First-principles data

Compound & Space group & System & Functional & Remark & Result \\
\hline
layered hexagonal (held flat) AlN with La on 8.33% of the cation sites & - & stress-free, one quasi-random Al44La4N48 cell & r²SCAN+rVV10 & - & mean Bader charge of Al 2.51 e; mean Bader charge of La 1.78 e; mean Bader charge of N -2.45 e \\
ScAl₃ & Pm-3m & - & r2SCAN & - & mean Bader charge of Al -0.42 e; mean Bader charge of Sc 1.26 e \\
zinc blende AlN with B on 6.25% of the cation sites & - & stress-free, one quasi-random Al45B3N48 cell & r²SCAN+rVV10 & - & mean Bader charge of Al 2.49 e; mean Bader charge of B 2.17 e; mean Bader charge of N -2.47 e \\
layered hexagonal AlN kept flat, O substituting on 12.5% of the anion sites, with vacancies on 4.17% of the cation sites compensating & - & variable-cell relaxation to zero stress, Al₄₆N₄₂O₆ supercell & r²SCAN+rVV10 & - & mean Bader charge of Al 2.53 e; mean Bader charge of N -2.52 e; mean Bader charge of O -1.75 e \\
layered hexagonal phase of AlN with a dysprosium cation fraction of 33.3%, constrained to stay flat & - & cell and ions relaxed to zero stress, single Al₃₂Dy₁₆N₄₈ SQS cell & r²SCAN+rVV10 & - & mean Bader charge of Al 2.49 e; mean Bader charge of Dy 1.87 e; mean Bader charge of N -2.28 e \\
Gd-doped rocksalt Al₀.₆₇Sc₀.₃₃N with 8.33% of the cation sites substituted & - & cell and ions relaxed to zero stress, single Al₂₈Sc₁₆Gd₄N₄₈ SQS cell & r²SCAN+rVV10 & - & mean Bader charge of Al 2.51 e; mean Bader charge of Sc 1.89 e; mean Bader charge of Gd 1.86 e; mean Bader charge of N -2.25 e \\
calcium- and zirconium-codoped wurtzite AlN, with 16.7% and 16.7% of cation sites occupied, respectively & - & cell and ions relaxed to zero stress, single Al₃₂Ca₈Zr₈N₄₈ SQS cell & r²SCAN+rVV10 & - & mean Bader charge of Al 2.48 e; mean Bader charge of Ca 1.43 e; mean Bader charge of Zr 2.27 e; mean Bader charge of N -2.27 e \\
wurtzite AlN with B on 16.7% of the cation sites and Y on 16.7% of the cation sites & - & stress-free, one quasi-random Al32B8Y8N48 cell & r²SCAN+rVV10 & - & mean Bader charge of Al 2.49 e; mean Bader charge of B 2.25 e; mean Bader charge of Y 1.99 e; mean Bader charge of N -2.37 e \\
layered hexagonal (held flat) Al0.75Sc0.25N with Lu on 12.5% of the cation sites & - & stress-free, one quasi-random Al30Sc12Lu6N48 cell & r²SCAN+rVV10 & - & mean Bader charge of Al 2.50 e; mean Bader charge of Lu 1.92 e; mean Bader charge of Sc 1.88 e; mean Bader charge of N -2.28 e \\
monoclinic (P21/c) HfO2 with Al on 12.5% of the cation sites and compensating vacancies on 3.12% of the O sites, with the dopants filling adjacent cation planes in turn, normal to the polar phase's a axis & - & variable-cell relaxation to zero stress, Hf₂₈Al₄O₆₂ supercell & r²SCAN+rVV10 & - & mean Bader charge of Al 2.59 e; mean Bader charge of Hf 2.72 e; mean Bader charge of O -1.40 e \\
(Al, Ta) co-doped monoclinic ZrO₂ (P21/c) with 6.25% Al and 6.25% Ta on the cation sites & - & Zr₂₈Al₂Ta₂O₆₄ SQS supercell, one configuration, matched to the polar phase's (001) plane at -2% biaxial strain, own lowest-energy orientation & r²SCAN+rVV10 & - & mean Bader charge of Al 2.60 e; mean Bader charge of Zr 2.68 e; mean Bader charge of Ta 3.04 e; mean Bader charge of O -1.35 e \\
lanthanum-doped bulk AlN in the graphite-like hexagonal phase (sheets held planar, 8.33% total doping on a cation basis, alternating doped and undoped sheets) & - & variable-cell relaxation to zero stress, Al₄₄La₄N₄₈ supercell & r²SCAN+rVV10 & - & mean Bader charge of Al 2.51 e; mean Bader charge of La 1.78 e; mean Bader charge of N -2.45 e \\
wurtzite AlN doped with 8.33% B on the cation sites & - & (0001) epitaxial film, 0% biaxial strain, alloy modeled by one Al₄₄B₄N₄₈ SQS & r²SCAN+rVV10 & - & mean Bader charge of Al 2.50 e; mean Bader charge of B 2.19 e; mean Bader charge of N -2.47 e \\
Gd-doped rocksalt Al₀.₆₇Sc₀.₃₃N with 2.08% of the cation sites substituted & - & cell and ions relaxed to zero stress, single Al₃₁Sc₁₆GdN₄₈ SQS cell & r²SCAN+rVV10 & - & mean Bader charge of Al 2.52 e; mean Bader charge of Sc 1.89 e; mean Bader charge of Gd 1.85 e; mean Bader charge of N -2.30 e \\
zinc- and zirconium-codoped wurtzite AlN, with 16.7% and 16.7% of cation sites occupied, respectively & - & (0001) epitaxial film, -3% biaxial strain, alloy modeled by one Al₃₂Zn₈Zr₈N₄₈ SQS & r²SCAN+rVV10 & - & mean Bader charge of Al 2.50 e; mean Bader charge of Zn 1.08 e; mean Bader charge of Zr 2.27 e; mean Bader charge of N -2.22 e \\
wurtzite-type Al₀.₆₇Sc₀.₃₃N containing Ge at 12.5% of cation sites and charge-balancing cation vacancies at 4.17% of cation sites & - & cell and ions relaxed to zero stress, single Al₂₄Sc₁₆Ge₆N₄₈ SQS cell & r²SCAN+rVV10 & - & mean Bader charge of Al 2.49 e; mean Bader charge of Sc 1.89 e; mean Bader charge of Ge 2.05 e; mean Bader charge of N -2.13 e \\
layered hexagonal phase of AlN with a lanthanum cation fraction of 16.7%, constrained to stay flat & - & cell and ions relaxed to zero stress, single Al₄₀La₈N₄₈ SQS cell & r²SCAN+rVV10 & - & mean Bader charge of Al 2.49 e; mean Bader charge of La 1.79 e; mean Bader charge of N -2.38 e \\
wurtzite AlN doped with 16.7% In on the cation sites & - & (0001) epitaxial film, +1% biaxial strain, alloy modeled by one Al₄₀In₈N₄₈ SQS & r²SCAN+rVV10 & - & mean Bader charge of Al 2.49 e; mean Bader charge of In 1.55 e; mean Bader charge of N -2.34 e \\
layered hexagonal (held flat) AlN with Zn on 16.7% of the cation sites and Zr on 16.7% of the cation sites & - & stress-free, one quasi-random Al32Zn8Zr8N48 cell & r²SCAN+rVV10 & - & mean Bader charge of Al 2.51 e; mean Bader charge of Zn 1.13 e; mean Bader charge of Zr 2.31 e; mean Bader charge of N -2.25 e \\
layered hexagonal phase of AlN containing calcium at 8.33% and titanium at 8.33% of the cation sites, constrained to stay flat & - & cell and ions relaxed to zero stress, single Al₄₀Ca₄Ti₄N₄₈ SQS cell & r²SCAN+rVV10 & - & mean Bader charge of Al 2.52 e; mean Bader charge of Ca 1.38 e; mean Bader charge of Ti 2.07 e; mean Bader charge of N -2.38 e \\
rock salt AlN with Ca on 16.7% of the cation sites and V on 8.33% of the cation sites & - & stress-free, one quasi-random Al36Ca8V4N48 cell & r²SCAN+rVV10 & - & mean Bader charge of Al 2.52 e; mean Bader charge of V 2.01 e; mean Bader charge of Ca 1.40 e; mean Bader charge of N -2.29 e \\
layered hexagonal (held flat) AlN with Zn on 8.33% of the cation sites and O on 8.33% of the anion sites & - & stress-free, one quasi-random Al44Zn4N44O4 cell & r²SCAN+rVV10 & - & mean Bader charge of Al 2.53 e; mean Bader charge of Zn 1.19 e; mean Bader charge of N -2.48 e; mean Bader charge of O -1.72 e \\
antipolar orthorhombic (Pbca) ZrO2 with Al on 6.25% of the cation sites and F on 3.12% of the anion sites & - & stress-free, one quasi-random Zr30Al2O62F2 cell & r²SCAN+rVV10 & - & mean Bader charge of Al 2.60 e; mean Bader charge of Zr 2.69 e; mean Bader charge of O -1.36 e; mean Bader charge of F -0.87 e \\
Cr-doped rocksalt AlN with 33.3% of the cation sites substituted & - & cell and ions relaxed to zero stress, single Al₃₂Cr₁₆N₄₈ SQS cell & r²SCAN+rVV10 & an electronic state is unsure & mean Bader charge of Al 2.54 e; mean Bader charge of Cr 1.63 e; mean Bader charge of N -2.24 e \\
lithium- and phosphorus-codoped wurtzite AlN, with 12.5% and 12.5% of cation sites occupied, respectively & - & cell and ions relaxed to zero stress, single Al₃₆Li₆P₆N₄₈ SQS cell & r²SCAN+rVV10 & - & mean Bader charge of Al 2.50 e; mean Bader charge of P 3.47 e; mean Bader charge of Li 0.87 e; mean Bader charge of N -2.42 e \\
random wurtzite Al0.833B0.167N alloy & - & - & r2SCAN & - & mean Bader charge of Al 2.50 e; mean Bader charge of B 2.18 e; mean Bader charge of N -2.45 e \\
wurtzite AlN with Ge on 18.8% of the cation sites and compensating vacancies on 6.25% of the cation sites & - & stress-free, one quasi-random Al36Ge9N48 cell & r²SCAN+rVV10 & - & mean Bader charge of Al 2.50 e; mean Bader charge of Ge 2.09 e; mean Bader charge of N -2.27 e \\
In-substituted AlN in the zinc blende structure, with an In cation site fraction of 8.33% & - & cell and ions relaxed to zero stress, single Al₄₄In₄N₄₈ SQS cell & r²SCAN+rVV10 & - & mean Bader charge of Al 2.49 e; mean Bader charge of In 1.51 e; mean Bader charge of N -2.41 e \\
sphalerite-type AlN with Ca and Ge occupying 12.5% and 12.5% of the cation sublattice, respectively & - & cell and ions relaxed to zero stress, single Al₃₆Ca₆Ge₆N₄₈ SQS cell & r²SCAN+rVV10 & - & mean Bader charge of Al 2.49 e; mean Bader charge of Ge 2.01 e; mean Bader charge of Ca 1.42 e; mean Bader charge of N -2.29 e \\
Hf₀.₅Zr₀.₅O₂:Al,Si (antipolar Pbca, Al = 12.5% of cations, Si = 6.25% of cations, compensating V_O = 3.12% of O sites) & - & cell and ions relaxed to zero stress, single Hf₁₃Zr₁₃Al₄Si₂O₆₂ SQS cell & r²SCAN+rVV10 & - & mean Bader charge of Al 2.59 e; mean Bader charge of Hf 2.73 e; mean Bader charge of Zr 2.68 e; mean Bader charge of Si 3.31 e; mean Bader charge of O -1.41 e \\
wurtzite AlN doped with 41.7% Sc on the cation sites & - & (0001) epitaxial film, -3% biaxial strain, alloy modeled by one Al₂₈Sc₂₀N₄₈ SQS & r²SCAN+rVV10 & - & mean Bader charge of Al 2.49 e; mean Bader charge of Sc 1.86 e; mean Bader charge of N -2.23 e \\
layered hexagonal phase of Al₀.₆₇Sc₀.₃₃N with an yttrium cation fraction of 8.33%, constrained to stay flat & - & wz (0001) in-plane lattice, ε_∥ = +2%, 1 SQS, Al₂₈Sc₁₆Y₄N₄₈ & r²SCAN+rVV10 & - & mean Bader charge of Al 2.51 e; mean Bader charge of Sc 1.86 e; mean Bader charge of Y 1.93 e; mean Bader charge of N -2.24 e \\